Computed values

1. Si(111) slab with a single H atom adsorbed on every top-layer atom, band of the antisymmetric Hf-Cl stretch of Cl bonded to Hf (2 modes per cell) at the reacting site after the step Si-H* + HfCl4 → Si-HfCl3* + HCl, 1.2 nm² cell: r²SCAN+rVV10 (remark: the product may have lower forms) mean length of the stretching bonds 2.298 Å, Cartesian force constant between the bond's two atoms (along the bond) 16.4 eV/Å²
2. amorphous SiO2 with 4.1 OH per nm², band of the O-H stretch of hydrogen-bonded OH bonded to Si (mixed with the C-H stretch of CH3 bonded to N; the 3rd highest in wavenumber of 3 such; one mode per cell) at the reacting site before the step O-H* + O-SiMe2(NMe2)* → (O)2SiMe2* + HNMe2 (earlier: SiMe2(NMe2)2 binds at O-H and loses NMe2 as HNMe2), 1.5 nm² cell: PBEsol (remark: one small patch, and a learned potential made the glass) mean length of the stretching bonds 1.023 Å